Computed values

## CsCo3O6 (0 0 1) surface in C2/m
r2SCAN meta-GGA results
surface formation energy: 0.3 J/m²

## Ag2AlBSe4 (1 0 3) surface in I-4
r²SCAN+rVV10 results
surface formation energy: 0.6 J/m²

## La4Bi2O in I4/mmm
r²SCAN+rVV10 results
hyperbolic bandwidth: 0.00 eV
chroma C*: 3
CIELAB lightness: 66
a* (+ red, − green): 1
b*: 3
minimum plasma energy over polarizations: 2.05 eV

## ErNiRh2B (1 0 0) surface in P4/mmm, nonmagnetic calculation
r2SCAN meta-GGA results
surface formation energy: 2.2 J/m²

## GaAlSb2 in R3m
r²SCAN+rVV10 results
lattice thermal conductivity along the a axis at 300 K from the Boltzmann transport equation with r2SCAN: 41.18 W/m·K
b-axis κl at T = 300 K obtained by solving the BTE with the r²SCAN functional: 41.18 W/m·K
c-axis κ_lat at 300 K from first-principles Boltzmann transport (r²SCAN): 38.12 W/m·K
Λ at κ_cum/κL = 0.5 (r2SCAN phonon BTE, 300 K): 821.7 nm
average LTC at 300 K excluding isotope scattering, from r2SCAN Boltzmann transport calculations: 41.03 W/m·K
four-phonon (4ph) share of scattering among the phonons responsible for heat transport at 300 K from the Peierls–Boltzmann equation in r2SCAN: 19.0 %

## Mg3AsN in I4/mcm, no spin
r²SCAN+rVV10 results
E_form: -0.9 eV atom⁻¹

## ScHfSb in P4/nmm
r2SCAN meta-GGA results
bulk modulus B: 94 GPa

## FeCo4Ga in P3m1
a learned potential, at 300 K with vibrations, on a structure that the potential relaxed and DFT didn't results
mean atomic volume at T = 300 K from a machine-learned force field with lattice vibrations: 11.55 Å3/atom